Calculated properties

Formula  Space group  Case  Theory  Energy of substitution [eV]
orthorhombic YIrSn  Pnma  Pt dopant on an Ir site, 1 in every 8 substituted  PET-OMAD-S (machine-learned potential)  -0.80